MnAuIn in I4mm
functional: rSCAN
calculated band gap: 0.00 eV

SrZnSn in P6̄m2
functional: HSE03
mean atomic volume: 29.1 Å3/atom

CuCo₂Al₃ in I4/mmm
functional: HSE06
ΔE_f: -0.32 eV/atom

Sn₃TaTeSe₇ in Pm
functional: HISS
DOS near E_F (about ±0.4 eV): 0.210 states/eV per atom

NbMoSeTe3 in P-6m2
functional: rev-vdW-DF2
mean atomic volume: 24.6 Å3/atom

Cu2ZnSi2 in C2/m, +1% biaxial strain in the (001) plane
functional: r2SCAN
DOS near E_F (about ±0.2 eV): 0.292 states/eV per atom
mean in-plane stress (negative in compression): 1.648 GPa

Sc3VO6 in R3
functional: r2SCAN
remark: doubtful: two programs disagree under PBEsol
extinction coefficient κ (λ = 589 nm): 0.042
extinction coefficient κ (λ = 193 nm): 1.205

ReCo₃ in P6₃/mmc
functional: RPA@r2SCAN
remark: doubtful: it includes the strain energy of another functional's geometry
ΔE_f: 0.10 eV/atom